First-principles data

| Compound | Space group | Case | Method | Remark | Result |
|---|---|---|---|---|---|
| pristine (001) facet of C54-type TiSi2 | - | surface Ti atom (bonded to 7 Si, and to O and C of the adsorbate; level with the adsorbate-free surface's top heavy atom) beside reacted Mo(CO)6 (split into C6MoO5 (on Si and Ti) and O (on Si and Ti)), at a coverage of 0.64/nm² | r2SCAN ΔSCF on r2SCAN+rVV10 geometries | its lab check passed, but had no case like this; the thin slab distorts; the surface is metastable, as it has a lower form; its calibration, in a metal, may not carry over; other products may be lower | core-level Ti 2p3/2 binding energy (from the Fermi level, calibrated to one measured line) 454.03 eV |
| CH3CH2I(a) → C2H5(a) + I(a) on the Ru(0001) surface with a preadsorbed iodine density of 4.9 atoms/nm² | - | surface cell area 1.02 nm² | harmonic transition-state theory on r2SCAN+rVV10//rev-vdW-DF2 | the same calculation in rev-vdW-DF2 missed its lab check on clean surfaces' barriers; any barrier to entering the layer is left out; further bonds break past the saddle | log10 of the reaction probability per collision from the gas (300 °C, if the layer doesn't block it) 0.0 |
| intermediate of the gas-phase ligand exchange Ir(cod)Cp + AlCl3 → Ir(cod)Cl + AlCpCl2 | - | singlet, with both the old and the new bonds; cod: 1,5-cyclooctadiene | ωB97X-D3(BJ) | - | Ir-C distance (bond that the reaction breaks) 2.34 Å; Ir-C Mayer bond order (bond that the reaction breaks) 0.70; Al-Cl distance (bond that the reaction breaks) 2.20 Å; Al-Cl Mayer bond order (bond that the reaction breaks) 0.82; Ir-Cl distance (bond that the reaction forms) 2.42 Å; Ir-Cl Mayer bond order (bond that the reaction forms) 0.41 |
| ligand-release step Mo((CH3)3CN)2(N(CH3)2)2_ads → Mo((CH3)3CN)(N(CH3)2)2_ads + (CH3)3CN_ads on Zn-precovered Mo(110) (14.3 Zn per nm²) | - | surface cell area 1.75 nm² | RPBE//rev-vdW-DF2 | it binds differently on the clean surface | energy of the transition state less that on the clean surface, both relative to the gas 4.36 eV |
| PH3 adsorbed on AlN(0001), with three F for every four top Al atoms | - | coverage 1.00 per nm², intact | r2SCAN+rVV10 | the slab has an unscreened polarization field; a bond of the surface opens | net Bader charge on the adsorbate 0.10 e; vacuum level shift on adsorption 0.06 eV |
| α-cristobalite SiO2(101) with 4.9 single silanols per nm² | - | surface O atom (bonded to H and Si, and to Al of the adsorbate; donating an H bond to O; 0.1 Å below the adsorbate-free surface's top heavy atom) beside intact adsorbed AlI3, coverage 0.61 per nm² | PBEsol ΔSCF on r2SCAN+rVV10 geometries | its lab check passed, but had no case like this | core-level O 1s binding energy (from the vacuum level of the adsorbate-free surface, calibrated to one measured line) 539.74 eV; core-level O 1s binding-energy shift (relative to the substrate's own line) 1.80 eV |
| amorphous phase of In-Ga-Zn-O with 10:1:1 cation stoichiometry | - | In atom (bonded to 6 O; 3.53 Å from the defect) at interstitial H (charge -1; as a hydroxyl; nearest metals Zn at 2.5 Å, In at 2.6 Å, In at 2.8 Å, In at 2.9 Å and In at 3.3 Å) | DFT-r2SCAN | such values missed their lab check, which had only other elements; a learned potential made the glass; it may ionize in a larger cell; metals trap two of the electrons, and in HSE06 such forms are almost never as stable as charge +1 | quadrupole coupling C_Q of ¹¹⁵In 289 MHz; field-gradient asymmetry η 0.31 |
| clean (001)-oriented monoclinic HfO2 surface | - | surface Hf atom (bonded to 6 O, and to Cl of the adsorbate; 1.1 Å below the adsorbate-free surface's top heavy atom) beside intact adsorbed ZrCl4, at a coverage of 0.95/nm² | r2SCAN ΔSCF on r2SCAN+rVV10 geometries | its lab check passed, but had no case like this; the surface is metastable, as it has a lower form; partly dissociated, with a bond stretched by over 18%; a bond of the surface opens; less sure for a transition metal in a compound | core-level Hf 4f7/2 binding-energy shift (relative to the substrate's own line) 0.16 eV; initial-state part of the Hf 4f7/2 shift (relative to the substrate's own line) 0.08 eV; final-state (screening) part of the Hf 4f7/2 shift (relative to the substrate's own line) 0.08 eV |
| amorphous In-Ga-Zn oxide (In:Ga:Zn = 3:1:1) | - | O atom (bonded to 1 In and 2 Zn at 1.88 to 2.09 Å), defect-free, quenched sample 6 | HSE06 on r2SCAN geometries | such values missed their lab check; a learned potential made the glass | quadrupole coupling C_Q of ¹⁷O 4.81 MHz |
| amorphous Al2O3 with 7.2 OH per nm² | - | Ti atom (bonded to 4 O, and to O of the surface) of intact adsorbed Ti(OiPr)4, coverage 0.45 per nm² | r2SCAN on r2SCAN+rVV10 geometries | one small patch, and a learned potential made the glass; the surface is metastable, as it has a lower form; a bond of the surface opens; less sure, as electrons probably drifted into a level that the hole pulls down | Bader charge of Ti (with the core hole, counting its charge) 2.04 e; adsorbate's gain of Bader electrons with the core hole (which overstates the charge transfer) 0.26 |
| hexagonal La2O3 | - | Co on the La site, N↑ − N↓ equivalent to 3 μB at q = -1 and 2 μB at q = -2, higher-lying local minimum at q = -1 | DD-r2SCAN | it has rearranged away from the named sites | mass-weighted displacement ΔQ between the charge states (-1/-2) 9.52 amu^½ Å; largest displacement of an atom between the charge states (-1/-2) 1.07 Å |
| Al–N(CH3)2 bond cleavage in Al(N(CH3)2)F* to AlF* + N(CH3)2* on the Al-terminated (110) surface of D023-ZrAl3 | - | - | harmonic transition-state theory on RPBE//rev-vdW-DF2 | - | log10 of the forward rate constant in s⁻¹ (200 °C) 5.3; log10 of the forward rate constant in s⁻¹ (300 °C) 6.8; log10 of the forward rate constant in s⁻¹ (400 °C) 7.8; log10 of the backward rate constant in s⁻¹ (300 °C, per site at unit coverages) 7.1 |
| individual Mo adatom at the Re(0001) B-step with triangular microfacets | - | - | transition-state theory on RPBE with r2SCAN+rVV10's prefactor | the same calculation in r2SCAN+rVV10 missed its lab check on barriers | rate per path of hopping on the terrace (25 °C) 1.5e+07 s⁻¹; rate per path of hopping on the terrace (100 °C) 1.7e+08 s⁻¹; rate per path of hopping on the terrace (250 °C) 2.6e+09 s⁻¹; rate per path of hopping on the terrace (400 °C) 1.2e+10 s⁻¹ |
| SiO2 on the polar planes of GaN | - | Ga atom (bonded to 3 N at 1.87 to 1.89 Å; 6.6 Å from the defect's centre; 1.0 Å into the GaN from the interface at the Ga face (0001) of GaN) at an O vacancy with added H (charge +3; 1.6 Å into the amorphous SiO2 from the interface at the Ga face (0001) of GaN) in a stack | HSE06 ΔSCF | atoms' shifts narrowly missed their lab check; one small model of the interface; atoms move off their sites; the passivant doesn't stay bonded at the defect | core-level Ga 2p binding-energy shift (relative to the same atom without the defect) 1.21 eV |
| insertion W(CH3)6(g) + SiCl2(g) → W(SiCl2CH3)(CH3)5(g) | - | - | transition-state theory with Eckart tunneling on PW6B95-D3(BJ)//ωB97X-D3(BJ) (ωB97X-V for some structures) | the same calculation in ωB97M-V missed its lab check on rates; overstated, as the saddle lies below the reactants; may be far slower at low pressure | log10 of the rate constant in cm³ molecule⁻¹ s⁻¹ (100 °C, high-pressure limit) -13.6; log10 of the rate constant in cm³ molecule⁻¹ s⁻¹ (200 °C, high-pressure limit) -13.9; log10 of the rate constant in cm³ molecule⁻¹ s⁻¹ (300 °C, high-pressure limit) -14.2; log10 of the rate constant in cm³ molecule⁻¹ s⁻¹ (400 °C, high-pressure limit) -14.3 |
| HfSiO4 | I4_1/amd | N on the O site next to Y on the Hf site, 0 charge state, spin-1, near-Cs symmetry | DFT-HSE06 | such values missed their lab check; not corrected for spin contamination | zero-field splitting D (spin-spin part only) 45584 MHz; size of the zero-field splitting E (spin-spin part only) 157 MHz |
| wurtzite-type Al0.67Sc0.33N(0001) capacitor with Ti-terminated TiN(111) electrodes at zero bias | - | 8 cation planes thick, ordered alloy with zigzag chains of the rarer cation, rock-salt TiN strained to fit the film, abrupt single-domain model, polarized from bottom to top, with one added H atom in the bottom electrode, one per 55 Å², neutral cell | LDA on r2SCAN+rVV10 geometries | not checked against measurements; the electrode is strained by up to 5.6% | formation energy of the added H (relative to H2 at 0 K, uncorrected) 2.33 eV |
| amorphous phase of In-Ga-Zn-O with 5:1:6 cation stoichiometry | - | In atom (bonded to 5 O; 3.51 Å from the defect) at an O vacancy holding one H (charge +1; as H on metal; the missing O was bonded to 3 In; nearest metals In at 2.1 Å, In at 2.3 Å, In at 2.5 Å, Zn at 3.4 Å and In at 3.5 Å) | DFT-r2SCAN | such values missed their lab check, which had only other elements; a learned potential made the glass | quadrupole coupling C_Q of ¹¹⁵In -143 MHz; field-gradient asymmetry η 0.27 |
| amorphous Al3O3N | - | reaction Al-N + NH3 → Al-NH2 + H-N of one molecule with one Al-N bond, at one 1.91 Å bond picked as typical, with the attacked Al bonded to 1 O and 3 N, and the leaving N to 4 Al at angles of 87°, 113° and 114° to the bond | r2SCAN+rVV10 | barely checked against measurements; a learned potential made the glass; other bonds change too; probably about 0.2 eV too low, to judge by coupled cluster on molecules; the search is unsure in glasses with a metal; the attacked bond doesn't fully break | transition-state energy (relative to the free gas and the empty glass) 3.35 eV |
| Si(111), with one Br on each top Si atom | - | etch step (*Si)3SiBr + NH3(g) → (*Si)3Si(NH2) + HBr(g) (NH3 replacing Br), 1.15 nm² cell | HSE06-D3(BJ)//r2SCAN+rVV10 | its k-points omit Γ, so the gap may be too wide | calculated gap of the thin slab with its surface states (before the step) 1.71 eV; highest occupied level of the slab (before the step, relative to vacuum) -6.01 eV; lowest unoccupied level of the slab (before the step, relative to vacuum) -4.29 eV; calculated gap of the thin slab with its surface states (after the step, with any gaseous product gone) 1.71 eV; highest occupied level of the slab (after the step, with any gaseous product gone, relative to vacuum) -5.84 eV; lowest unoccupied level of the slab (after the step, with any gaseous product gone, relative to vacuum) -4.13 eV |
| HfN | Fm-3m | vacancy-mediated Be diffusion, at a N lattice site with a paired N vacancy, rich limits bounded by the pure elements or by spontaneously forming vacancies, no competing compounds included | DFT-r2SCAN | this method missed its lab check; diffusion in real samples may be far faster | activation energy of diffusion with equilibrium vacancies (Hf-rich) 3.87 eV; activation energy of diffusion with equilibrium vacancies (N-rich) 4.76 eV |
| the aqueous conversion of [Cu(H2PO2)(H2O)2] (distorted T-shaped, singlet, ligand bound by 1 O) to [Cu(H2PO2)(H2O)] (linear, singlet, ligand bound by 1 O) | - | balanced by liquid water; ligand, in any protonation state: hypophosphite | LC-ωPBE-D3(BJ)/SMD//B3LYP-D4 with no outer waters | not checked against measurements | standard Gibbs energy change at 25 °C -4.6 kJ/mol |
| otherwise clean (110)-oriented InP surface | - | reaction AsH3(g) + CH3* → AsH2* + CH4(g) (exchange with a surface group; the molecule's H atom bonds to the surface group's C atom, and the rest of the molecule stays on the surface) at a surface In atom, H on an adjacent P, 1.47 nm² surface cell | RPBE//r2SCAN+rVV10 | not checked against measurements | adsorption energy before reaction (negative if bound) -0.07 eV; reaction energy (from the separated reactants to the separated products) -1.01 eV; reaction energy (from the separated reactants to the adsorbed products, before desorption) -0.84 eV; desorption energy of the gaseous product -0.17 eV |
| extra Ti atom in porous OSG (SiCOH) with CH3:Si = 2:3 | - | q = +1 e, averaged over the simulation cells | DFT-r2SCAN | the glass is a bond-switching model | Bader charge of Ti (at the start of migration) 1.78 e; net spin moment (at the start of migration) 1 μB; distance from Ti to its nearest atom (at the start of migration) 1.74 Å; strain energy of the glass (at the start of migration) 6.46 eV |